a-SiO2 with a surface OH coverage of 4.1 per nm², HfCl4 adsorbed on a full inhibitor layer of acetic acid (bound by AcOH + OH* → C2H3O2* + H2O; 3.4 per nm²), less one molecule per cell,, 1.45 nm² cell; HSE06-D3(BJ)//r2SCAN+rVV10 (remark: not checked against measurements; one patch of a glass that a learned potential made; the slab has a lower form); adsorption energy of the intact molecule, negative when bound: -1.24 eV